r²SCAN gives Li2ScBO4 (I-4) (remark: doubtful) a hole mass (harmonic mean over directions) of 3.553 m_e.

MS-B86bl gives elpasolite Cs2NaInBr6 a volume of 38.4 Å³/atom.

r²SCAN gives Cd6Se4TeS (Cm) a hole mass (harmonic mean over directions) of 0.279 m_e.

vdW-DF-cx predicts that nickel monosilicide (C2/m) has a density of states within about 0.2 eV of the Fermi level of 0.410 states/eV per atom and a mean Fermi velocity of 7.550 10⁵ m/s.

PBEsol predicts that LaPt3Zn2 (P6/mmm) has a resistivity times mean free path, ρλ (in the basal plane) of 21.45 10⁻¹⁶ Ω m², a resistivity times mean free path, ρλ (along c) of 9.048 10⁻¹⁶ Ω m², a Poisson's ratio (Hill average) of 0.290, a longitudinal speed of sound in a polycrystal of 4.437 km/s, a transverse speed of sound in a polycrystal of 2.413 km/s and an elastic Debye temperature of 308.0 K.

LDA gives In2Ga2S3Se (Cm) (remark: doubtful: it includes the strain energy of another functional's geometry) a formation energy of -0.61 eV/atom.

HSE06+BSE predicts that HP3-silicon disulfide has a refractive index at 589 nm with excitons of 2.502.

AM05 gives YCu2Al3 (P6/mmm) a lowest optical phonon at the zone centre (negative if imaginary) of 122.0 cm⁻¹.

PBEsol gives Sc2Si (I4/mcm) (remark: without LO-TO splitting) a highest zone-center phonon frequency of 309 cm-1.

SCAN+rVV10 predicts that NbV2Al3 (C2/m) has a formation energy of -0.30 eV/atom.

HSE06 predicts that CN (Pnnm) (+1% biaxial strain in the (010) plane, other dimensions held) has a computed band gap of 5.18 eV.

optB88-vdW gives lithium thiogallate (I-42d) a mean electron effective mass of 0.34 m_e.

HSE06 gives MgGaTlSe2Te2 (C2) a computed band gap of 1.26 eV.

SG4 gives tetragonal KN3 (I4/mcm) a lowest optical phonon at the zone centre (negative if imaginary) of 85.88 cm⁻¹, a mean electronic relative permittivity of 2.525, a long-wavelength refractive index (mean over directions) of 1.589 and a birefringence (extraordinary less ordinary index) of -0.232. In experiments on KN3 (I4/mcm), the electronic permittivity is 2.3 and the size of the birefringence is 0.14 (at 589 nm, approximate value).

MACE-MPA-0 (machine-learned potential) gives HfV3P2 (I4mm) a bulk modulus of 148 GPa.

LDA predicts that VNbMoP3 (R3) (+1.6% biaxial strain in the (0001) plane) has a volume of 14.4 Å³/atom.